Calculated properties

Compound & Space group & Case & Theory & Density of states within about 0.2 eV of the Fermi level [states/eV per atom] \\
\hline
Pb3GeSn2 & P3m1, trigonal & under 6 GPa & WC & 0.154 \\